1. amorphous-phase ZrF4, top Zr atom (originally bonded to 6 F) carrying 1 C2H5 (the surface has 1 F fewer), 1.39 nm² slab cell: r2SCAN+rVV10 (remark: one site of one small amorphous model) Bader atomic charge of Zr 2.62 e, Σq_Bader over the ligands -0.33 e, outward displacement Δz of the zirconium atom -0.01 Å, shortest Zr-surface bond distance, d_min 2.14 Å, residual coordination number of the Zr atom to the surface 5
2. F-covered monoclinic ZrO2(-111), 18.0 F atoms/nm², top Zr atom (originally bonded to 6 F; already out on the surface, 6.4 Å from its lattice site) carrying 2 H (the surface has 2 F fewer), 1.33 nm² cell of a rebuilt version of the surface: r2SCAN+rVV10 (remark: includes a rearrangement of the surface; the surface has many rebuilt forms, and lower ones may exist; the surface is metastable, as it has a lower form) Bader atomic charge of Zr 2.69 e, Σq_Bader over the ligands -1.12 e, outward displacement Δz of the zirconium atom -2.78 Å, shortest Zr-surface bond distance, d_min 2.03 Å, residual coordination number of the Zr atom to the surface 5